{"compound": "Sr2Ir4ZnGa3", "space_group": "P-4m2", "method": "DFT-r2SCAN", "real part of the dielectric function at 633 nm": -1.2, "imaginary part of the dielectric function at 633 nm": 22}
{"compound": "YPtSi", "space_group": "P-6m2", "method": "DFT-r2SCAN", "real part of the dielectric function at 633 nm": -10, "imaginary part of the dielectric function at 633 nm": 12}
{"compound": "La5PtAg2", "space_group": "Pbam", "method": "DFT-r2SCAN", "real part of the dielectric function at 633 nm": -8.9, "imaginary part of the dielectric function at 633 nm": 17}
{"compound": "Mg5Ag6Au", "space_group": "Immm", "method": "DFT-r2SCAN", "real part of the dielectric function at 633 nm": -12, "imaginary part of the dielectric function at 633 nm": 7.6}